| Crystal | Symmetry | System | Functional | Remark | Result |
|---|---|---|---|---|---|
| zirconium nitride | Fm-3m, No. 225 | iridium diffusion by exchange with a vacancy, on the Zr sublattice, in a pair with one Zr vacancy | r²SCAN | - | QTAIM (Bader) net atomic charge of Ir at the saddle point -0.27 e; m_Ir at the TS 0 Bohr magnetons; V<sub>rel</sub> (saddle point) 5.7 Å³; minimum Ir-N distance at the transition state 2.02 Å; minimum Ir-Zr distance at the transition state 2.58 Å |
| α-cristobalite SiO<sub>2</sub>(101) surface with a single-silanol density of 4.9 nm⁻² | - | reaction O-ZnMe* + H → O-Zn(CH2)* + H2 (hydrogen abstraction by a radical; following O-H* + ZnMe2 → O-ZnMe* + CH4; the grafted Zn is bonded to one O of the surface), 1.63 nm² simulation cell | r²SCAN+rVV10 | - | Bader charge on the reacting C atom in the transition state -0.42 e |
| one Ga atom on a free-standing InSe monolayer missing one Se atom from its upper face | - | - | r²SCAN+rVV10 | not checked against measurements; a trap on the path costs more to leave | E<sub>a</sub> for penetration of the sheet from above, from the landing site 1.58 eV; E<sub>a</sub> for penetration of the sheet from below, from the landing site 1.59 eV |
| a-InGaZnO (In:Ga:Zn = 2:1:1) | - | Zn atom (bonded to 4 O; 3.37 Å from the defect) at an O vacancy with one H 2.2 Å away (charge -1; as H on metal; the missing O was bonded to 1 In and 2 Ga; the metals nearest to the vacant site are Ga at 1.0 Å, Ga at 1.8 Å, In at 2.7 Å, In at 3.0 Å and Zn at 3.4 Å) | LAK on r²SCAN geometries | such values missed their lab check; a learned potential made the glass; metals trap two of the electrons, and in HSE06 such forms are almost never as stable as charge +1 | ⁶⁷Zn quadrupole coupling constant (C_Q) -11.2 MHz |
| O-site C with added F close to the a-Al<sub>2</sub>O<sub>3</sub>/a-InGaZnO<sub>4</sub> interface | - | 2.8 angstroms inside the InGaZnO<sub>4</sub> (amorphous) from interface 1 | HISS | one site in one model; includes a wider rearrangement of the stack; an unsure charge correction; not checked against measurements | passivation reaction energy at the midgap Fermi level of amorphous InGaZnO<sub>4</sub>, chemical potential set by F<sub>2</sub> molecules (negative if exothermic) -2.19 eV; ΔE<sub>pass</sub> for HF → passivated defect + 1/2 H<sub>2</sub>, E<sub>F</sub> at midgap of a-InGaZnO<sub>4</sub> (negative = exothermic) 0.85 eV |
| reaction SiCl<sub>4</sub>* → SiCl<sub>3</sub>* + Cl* on Si-terminated CoSi<sub>2</sub>(111) precovered with 3.4 (EtCp) per nm² | - | periodic surface cell of 1.49 square nanometres | harmonic transition-state theory on optB88-vdW//rev-vdW-DF2 | the same calculation in rev-vdW-DF2 missed its lab check on clean surfaces' barriers; the layer has a lower arrangement that the search missed; the barrier may be too low, as DFT didn't follow the whole path; may be too fast, as any rise to the separated fragments isn't counted | log10 of the rate constant of the forward reaction in s⁻¹ at 200 °C -3.6; log10 of the rate constant of the forward reaction in s⁻¹ at 300 °C -0.7; log10 of the rate constant of the forward reaction in s⁻¹ at 400 °C 1.3; log10 γ (reaction probability per gas-phase collision with the surface, no blocking by the layer, 300 °C) -12.1 |
| trinickel silicide | Pm-3m, No. 221 | tungsten substituting for nickel (W<sub>Ni</sub>) | r²SCAN | not checked against measurements | dissolution energy of W with elemental bulk W and Ni as reference states 1.89 eV |
| the reactant complex of the gas-phase protolysis IrCl(CO)3 + (CH3)3CNH2 → Ir((CH3)3CNH)(CO)3 + HCl | - | singlet | PBE0-D3(BJ)//ωB97X-D3(BJ) | not checked against measurements | enthalpy at 298 K with respect to the infinitely separated reactants -41.4 kJ mol⁻¹ |
| gallium vacancy near the interface of Al<sub>2</sub>SiO<sub>5</sub> with the (0001) surface of GaN | - | 1.5 Å into GaN from interface 2, N-polarity (000-1) face of GaN touching Al<sub>2</sub>SiO<sub>5</sub>, 4 bonds to N | HSE06 | one site in one model; this method missed its lab check | A<sub>iso</sub>(14N) of the atom with the highest spin population, q = -1 17.2 MHz |
| interstitial H in amorphous InGaZnO4 of low density (4.75 g/cm³) | - | mean over sites | r²SCAN + transition-state theory | a learned potential made the glass; not checked against measurements; leaves out hops that are too fast for the theory, which lowers the mean | log10(rate/s⁻¹) at T = 250 °C, Grotthuss-type proton hop from O to O with the lowest barrier, charge +1 6.4; log10(rate/s⁻¹) at T = 400 °C, Grotthuss-type proton hop from O to O with the lowest barrier, charge +1 7.9 |
| otherwise H-passivated (110) surface of Si | - | band of the Si-H stretch of SiH bonded to Ge and two Si (one mode per cell) beside the reacting site before the step GeH4(g) → GeH3* + H* (at two bonded surface atoms (bare Ge and bare Ge)), slab model with a cell area of 1.3 nm² | r²SCAN+rVV10 | - | ν̃_harm 2129 1/cm; anharmonic frequency (Morse estimate) 2048 1/cm; harmonic frequency with H replaced by D 1531 1/cm |
| m-hafnium oxide | - | silicon–niobium complex (Si<sub>Hf</sub>–Nb<sub>Hf</sub>), total magnetization (μB): 2 for q = -1, 1 for q = -2, metastable minimum for q = -2 | r²SCAN | this method missed its lab check | charge-state transition level (-/2-) referenced to the VBM 4.57 eV; charge-state transition level (-/2-) under the CBM 0.02 eV |